formula; space group; case; method; result
4H-silicon carbide; -; B–B defect pair (B_C–B_Si), 4H crystal, complex on hexagonal (h) silicon and cubic (k) carbon sites, Q = -1, electron spin 1/2, roughly Cs geometry; HSE06; "net spin on all the B atoms 0.59 electrons; net spin on all the C atoms 0.30 electrons; net spin on all the Si atoms 0.12 electrons"
hexagonal boron nitride; -; vacancy–H defect pair (Vac_N–H_i), experimental lattice parameters, q = -1, S = 1/2, approximately Cs symmetry; HSE06; "net spin on all the B atoms 0.86 electrons; net spin on all the H atoms 0.04 electrons; net spin on all the N atoms 0.10 electrons"
β-silicon nitride; -; B–C defect pair (B_Si–C_N), q = +1, S = 1/2, 3-fold coordinated N site with a mean Si–N distance of 1.73 Å, approximate C1 symmetry; r2SCAN on HSE06 geometries; "net spin on all the B atoms 0.01 electrons; net spin on all the C atoms 0.74 electrons; net spin on all the N atoms 0.19 electrons; net spin on all the Si atoms 0.06 electrons"
diamond cubic silicon; Fd-3m; B–Cr defect pair (B_Si–Cr_i), defect charge 0, electron spin 5/2, point symmetry close to C_3v; HSE06; "net spin on all the B atoms 0.07 electrons; net spin on all the Cr atoms 3.85 electrons; net spin on all the Si atoms 1.09 electrons"